Calculated properties

Crystal  Symmetry  Case  Theory  Remark  Ω_rel for q = +3 with E_F at the valence-band maximum [Å^3]  Ω_rel for q = +3 with E_F at the conduction-band minimum [Å^3]  Linear strain dependence of the formation energy under in-plane biaxial tension on (001), defect charge +3, Fermi level pinned at the valence band edge [meV/%]  Strain derivative of the defect formation energy under uniaxial tension along [100], charge state +3, Fermi level at the VBM [meV/%]
InGaZnO4  P2/m  silicon at the gallium position complexed with an oxygen vacancy, cation-ordered cell, minimum-energy defect configuration for every charge state  DD-r2SCAN  the pair may not be bound; not checked against measurements  7.9  18.9  225  9